First-principles data

Ti<sub>4</sub>MoTe<sub>4</sub> (titanium molybdenum telluride) (I4/m, no. 87) was studied in DFT (r2SCAN), where its D(E<sub>F</sub>) equals 0.23 per eV per atom. Within DFT (r2SCAN), Y3Zn3Si2 (Cmcm) is found to have a D(E<sub>F</sub>) of 0.44 per eV per atom.